Computed values

PBE0-D3(BJ)/SMD//B3LYP-D4 gives the aqueous oxidation of the Ge-Si bond of GeH3-SiH3 (a cluster model of SiGe) by H2O2 with HF (3 further explicit waters, etchant at 1 mol/L, its parts already together, multistep oxidation) (remark: this method missed its lab check; ωB97M-V's barriers for Ge and SiGe are far above those from measured etch rates) a Gibbs free energy of activation ΔG‡ at 25 °C for the greatest climb from the reactants or any previously reached minimum of 113.6 kJ mol⁻¹ and a log10 k (Eyring, per bond, k in s⁻¹, 25 °C, 1 M preassociated etchant) of -7.1. RPBE//rev-vdW-DF2 predicts that H$_{2}$(ads) on (Co,Si)-terminated CoSi(100) with H preadsorbed at 17.9 nm⁻² (1.17 nm² cell) (remark: the same calculation in rev-vdW-DF2 missed its lab check on clean surfaces; it binds differently on the clean surface) has an adsorption energy difference from the bare surface (positive if weaker) of 0.46 eV. rev-vdW-DF2 with spin-orbit coupling gives a 6-layer stack of BN in Ab Ca Ab Bc Ca Ab stacking (sites lettered from the bottom, anions in capitals) (remark: not checked against measurements) a layer 5 contribution to the CBM (layers counted from the bottom) of 39 % and a layer 6 contribution to the CBM (layers counted from the bottom) of 32 %. HSE06 at r2SCAN's lattice gives the H–S complex (H$_{\mathrm{i}}$–S$_{\mathrm{As}}$) in CuAu-type InGaAs$_{2}$ (In and Ga in alternate (001) planes (the real alloy is mostly random), charge 0, Cs symmetry) a d(H–Ga) at the defect (64-atom host supercell, 1 k-point) of 1.616 Å and a d(S–Ga) at the defect (64-atom host supercell, 1 k-point) of 2.372 Å.